Computed values

Crystal, System, Functional, Remark, Result
clean (-111) face of ZrO₂ in the monoclinic phase, "surface Zr atom (bonded to 6 O, and to Cl of the adsorbate; 0.9 Å below the adsorbate-free surface's top heavy atom) beside the adsorbed product of the step MoO2Cl2 → MoO2Cl* + Cl*, surface coverage 0.75 nm⁻²", r²SCAN ΔSCF on r²SCAN+rVV10 geometries, "its lab check passed, but had no case like this; the product may have lower forms; less sure for a transition metal in a compound", XPS chemical shift of Zr 3d5/2 from the substrate component 0.39 eV; initial-state component of the Zr 3d5/2 binding energy shift with respect to the substrate line 0.41 eV; screening component of the substrate-referenced zirconium 3d5/2 binding-energy shift -0.02 eV
"Si(100)-(2×1), with one Cl on each dimer atom", "Zr atom (in C8H24N4Zr; bonded to 4 N, and to Cl of the surface) of reacted Zr(NMe2)4 (split into C6H18ClN3Zr (with Cl from the slab, with no bond to the surface) and C2H6N (on Si)), coverage 0.85 per nm²", HSE06 ΔSCF on r²SCAN+rVV10 geometries, not checked against measurements; other products may be lower; less sure for a transition metal in a compound, core-level Zr 3d5/2 binding-energy shift (relative to Zr bonded to 4 N in gaseous Zr(NMe2)4) 0.52 eV
α-cristobalite SiO2(101) with 4.9 single silanols per nm², "Zr atom (in C9H24N3Zr; bonded to 3 N, and to 2 O of the surface) of the adsorbed product of the step O-H* + Zr(NEtMe)4 → O-Zr(NEtMe)3* + HNEtMe, coverage 0.61 per nm²", HSE06 ΔSCF on r²SCAN+rVV10 geometries, not checked against measurements; the product may have lower forms; less sure for a transition metal in a compound, core-level Zr 3d5/2 binding-energy shift (relative to Zr bonded to 4 N in gaseous Zr(NEtMe)4) 0.90 eV
"Si₃N₄(0001) (β phase, NH₂: 6.0 nm⁻², NH: 6.0 nm⁻²)", "Zr atom (in C7H13N2Zr; bonded to 2 N and 5 C, and to N of the surface) of the adsorbed product of the step N-Zr(C5H5)(NMe2)2* + NH3 → N-Zr(C5H5)(NH2)(NMe2)* + HNMe2 (earlier: ZrCp(NMe2)3 binds at N-H and loses NMe2 as HNMe2), surface coverage 0.67 nm⁻²", r²SCAN ΔSCF on r²SCAN+rVV10 geometries, not checked against measurements; the product may have lower forms; less sure for a transition metal in a compound, core-level Zr 3d5/2 binding-energy shift (relative to Zr bonded to 3 N and 5 C in gaseous ZrCp(NMe2)3) -0.86 eV; initial-state part of the Zr 3d5/2 shift (relative to Zr bonded to 3 N and 5 C in gaseous ZrCp(NMe2)3) -0.19 eV; final-state (screening) part of the Zr 3d5/2 shift (relative to Zr bonded to 3 N and 5 C in gaseous ZrCp(NMe2)3) -0.67 eV
pristine ZrN(100), surface Zr atom (bonded to 6 N; 2.3 Å below the surface's top heavy atom; one of 13 alike), RPBE ΔSCF on r²SCAN+rVV10 geometries, "its lab check passed, but had no case like this", XPS chemical shift of Zr 3d5/2 from the substrate component -0.15 eV
hydroxylated α-Al₂O₃(0001) surface with 15.3 bridging OH groups per nm², "Zr atom (bonded to 4 Cl, and to 3 O of the surface) of intact adsorbed ZrCl4, surface coverage 0.73 nm⁻²", HSE06 ΔSCF on r²SCAN+rVV10 geometries, not checked against measurements; less sure for a transition metal in a compound, "Zr 3d5/2 XPS peak shift in binding energy, referenced to Zr with 4 bonded Cl neighbours in ZrCl₄ vapour -2.86 eV"
amorphous InGaZnO₄ bearing 6.9 OH groups per square nanometer, "Zr atom (in C11H24N3Zr; bonded to 3 N and 5 C, and to O of the surface) of reacted ZrCp(NMe2)3 (turned into C11H24N3Zr (with H from the slab, on Ga and O)), surface coverage 0.86 nm⁻²", PBEsol ΔSCF on r²SCAN+rVV10 geometries, "not checked against measurements; one small patch, and a learned potential made the glass; the surface is metastable, as it has a lower form; other products may be lower; less sure for a transition metal in a compound", core-level Zr 3d5/2 binding-energy shift (relative to Zr bonded to 3 N and 5 C in gaseous ZrCp(NMe2)3) 0.96 eV
pristine ruthenium (0001) substrate, "Zr atom (bonded to 4 Cl, and to Ru of the surface) of intact adsorbed ZrCl4, surface coverage 0.99 nm⁻²", RPBE ΔSCF on r²SCAN+rVV10 geometries, not checked against measurements; less sure for a transition metal in a compound, work-function-corrected Zr 3d5/2 binding energy shift vs. Zr with 4 bonded Cl neighbours in ZrCl₄ vapour (Φ of the adsorbate-free surface added) -4.13 eV
clean CoSi₂(111) surface with Si–Co–Si trilayer termination, "Zr atom (bonded to 4 Cl, and to Co and 2 Si of the surface) of intact adsorbed ZrCl4, surface coverage 0.91 nm⁻²", r²SCAN ΔSCF on r²SCAN+rVV10 geometries, "not checked against measurements; at best metastable, as a reacted form is lower; less sure for a transition metal in a compound", "work-function-corrected Zr 3d5/2 binding energy shift vs. Zr with 4 bonded Cl neighbours in ZrCl₄ vapour (Φ of the adsorbate-free surface added) -3.32 eV; initial-state Zr 3d5/2 CLS vs Zr bonded to 4 Cl in ZrCl₄(g), after adding Φ of the adsorbate-free surface -0.31 eV; core-hole screening part of ΔEB(Zr 3d5/2) relative to Zr coordinated by 4 Cl in ZrCl₄(g), with the adsorbate-free work function Φ added -3.01 eV"
bare TiN(100), "Zr atom (bonded to 3 N and 5 C, and to N of the surface) of intact adsorbed ZrCp(NMe2)3, coverage 0.86 per nm²", PBEsol ΔSCF on r²SCAN+rVV10 geometries, not checked against measurements; less sure for a transition metal in a compound, "core-level Zr 3d5/2 binding-energy shift (relative to Zr bonded to 3 N and 5 C in gaseous ZrCp(NMe2)3, after adding the adsorbate-free surface's work function) -1.62 eV"
gaseous tetrakis(tert-butoxo)zirconium (Zr(OtBu)4), "Zr atom (bonded to 4 O), molecule in isolation", RPBE ΔSCF on r²SCAN+rVV10 geometries, "its lab check passed, but lacked some of these elements; less sure for a transition metal in a compound", "Zr 3d5/2 XPS peak shift in binding energy, referenced to Zr with 4 bonded Cl neighbours in ZrCl₄ vapour -2.84 eV"
pristine AlN(10-10), "Zr atom (bonded to 4 Cl, and to 2 N of the surface) of intact adsorbed ZrCl4, surface coverage 1.08 nm⁻²", HSE06 ΔSCF on r²SCAN+rVV10 geometries, "not checked against measurements; less sure, as electrons probably drifted into a level that the hole pulls down; less sure for a transition metal in a compound", "Zr 3d5/2 XPS peak shift in binding energy, referenced to Zr with 4 bonded Cl neighbours in ZrCl₄ vapour -2.07 eV"